Computed values

Crystal  Case  Method  r(C–H) of the scissile bond [angstrom]  Mayer bond order (MBO) of the C–H bond cleaved during the reaction  O–H distance (bond formed in the reaction) [angstrom]  MBO(O–H) for the bond formed during the reaction
pre-reaction complex of the gas-phase abstraction Sc(N(CH3)2)3 + OH → Sc(CH3NCH2)(N(CH3)2)2 + H2O  doublet spin state  ωB97X-D3(BJ)  1.10  0.95  2.88  0.00